{"formula": "Cu2Sn3Al", "sg": "#42", "case": "-3.6% uniaxial strain along [010]", "xc": "HSE06 hybrid DFT", "remark": "doubtful: this method may have relaxed the cell to another structure than the given one", "wavenumber of the lowest-lying optical phonon at the Brillouin zone centre (negative if imaginary) [1/cm]": 67.71}
{"formula": "Ti2Pd3Ag", "sg": "P4mm", "xc": "GGA-PBEsol", "wavenumber of the lowest-lying optical phonon at the Brillouin zone centre (negative if imaginary) [1/cm]": 89.02}